At the r²SCAN ΔSCF on HSE06 geometries level, an O atom (bonded to 2 Ge at 1.75 to 1.87 Å with an angle of 106°; 2.2 Å from the defect's centre; 2.0 Å into the amorphous GeO2 from the interface) at interstitial H (charge -1; 0.1 Å into the amorphous GeO2 from the interface) in a stack of GeO2 on Ge(001) (remark: atoms' shifts narrowly missed their lab check; one small model of the interface; includes a wider rearrangement of the stack; atoms move off their sites) shows an O 1s binding energy shift with respect to the same atom without the defect of -1.04 eV.